1. polar orthorhombic (Pca21) ZrO2 with Gd on 6.25% of the cation sites and compensating vacancies on 1.56% of the O sites, in-plane cell vectors of the polar phase's (001) plane scaled by 0% biaxial strain, own orientation of lowest energy, one special quasi-random Zr30Gd2O63 cell: r2SCAN+rVV10 effective coordination number of Gd 6.9, mean bond length of Gd 2.325 Å, effective coordination number of Zr 6.6, mean bond length of Zr 2.143 Å, effective coordination number of O 3.4, mean bond length of O 2.148 Å
2. gas-phase reaction AlCpMe2 → AlMe2 + Cp: PBE0-D3(BJ) shortest Al-C distance to the leaving ligand in the reactant 2.261 Å, longest Al-C distance to the leaving ligand in the reactant 2.357 Å, total Wiberg-Mayer bond order to the leaving ligand 1.01, Bader charge on the leaving ligand in the reactant -0.81 e, electronic dissociation energy to unrelaxed fragments 359 kJ/mol